Calculated properties

crystal; space group; case; method; remark; result
ordered In₀.₂₅Al₀.₇₅P; #215; Pd-for-Al substitution, an ordered alloy; r²SCAN; the spin is unsure; local moment on the Pd atom (charge -2, in its PAW sphere) 0.37 μB
Si dangling bond (backed by three C) with As in place of the Si near the interface of nitrided SiO2 on the polar faces of 4H-SiC; -; 0.7 Å into the 4H-SiC from interface 1, the Si face, (0001), of 4H-SiC against nitrided SiO2; r²SCAN; "one site in one model; not checked against measurements"; passivation reaction energy (negative if exothermic) exchanging atoms with grey As and Si (Fermi level at mid-gap of 4H-SiC) 0.10 eV